| Compound | Case | Functional | Remark | Result |
|---|---|---|---|---|
| rhombohedral dibismuth triselenide | bismuth-site vanadium | HSE06 | this method missed its lab check | most positive stable charge 0.00 e; lowest thermodynamically stable charge state -1 e |
| non-crystalline In–Ga–Zn oxide with [In]:[Ga]:[Zn] = 2:3:1 | Ga atom (bonded to 4 O; 3.28 Å from the defect) at an O vacancy (charge 0; the missing O was bonded to 1 In and 2 Ga; nearest metals Ga at 1.5 Å, In at 1.9 Å, Ga at 2.4 Å, Ga at 3.3 Å and Ga at 3.7 Å) | r2SCAN | not checked against measurements; a learned potential made the glass; with the core hole its sign may differ | Ga 1s binding energy shift without final-state effects, relative to the Ga average in the defect-free film 0.08 eV; Ga 1s binding energy shift without final-state effects, relative to the same atom in the absence of the defect -0.04 eV |
| clean Mo(110) surface | band of the symmetric C-H stretch of CH3 bonded to O (one mode per cell) at the reacting site before the step OMe* → O* + CH3* (earlier: OMe is adsorbed alone), lateral cell size 1.1 nm² | r2SCAN+rVV10 | such values missed their lab check in r2SCAN+rVV10 | ν̃_harm 2999 cm-1; anharmonic wavenumber estimated from a Morse potential 2868 cm-1; ω_harm (D in place of H) 2144 cm-1 |
| the reaction RhCl(PF3)2* → Rh(PF3)2* + Cl* on Rh(111) precovered with 11.4 Al per nm² | 1.57 nm² cell | harmonic transition-state theory on rev-vdW-DF2 | this method missed its lab check on clean surfaces' barriers; the surface itself rearranges; the layer rearranges into a lower form than its reference; an adsorbed state may be short-lived; it may split as it lands; counts from the reactant's rearranged layer; the top may be too high, as its layer is in a higher form than the reactant's; the search may have missed a lower arrangement of the layer; may be too fast, as any rise to the separated fragments isn't counted | lg(k_fwd/s⁻¹) at 200 °C 11.9; lg(k_fwd/s⁻¹) at 300 °C 12.0; lg(k_fwd/s⁻¹) at 400 °C 12.1 |